First-principles data

a Si dangling bond (backed by three O) near the interface of SiO2 on Si(111) (model 2) (1.2 Å into the amorphous SiO2 from interface 1, total charge 0, reaction: Si• + H2 → Si-H + H) was studied in LC-ωPBE (remark: one path at one site in one model; the same calculation in HSE06 missed its lab check), where its forward barrier equals 0.48 eV, its reverse barrier equals 0.26 eV and its reaction energy (final less initial state) equals 0.22 eV.

Within LC-ωPBE, a Si dangling bond (backed by two Si and one Ge, a centre of the Pb family) near the interface of SiO₂ on strained Si₀.₅Ge₀.₅(001), lattice-matched in-plane to Si (0.9 Å into the Si0.5Ge0.5 from interface 1, total charge 0, reaction: Si• + HF → Si-F + H) (remark: one path at one site in one model; the released atom ends up bonded, not free; an end point may not be fully relaxed; more than one step, with one saddle converged; not checked against measurements) is found to have a forward barrier of 1.36 eV.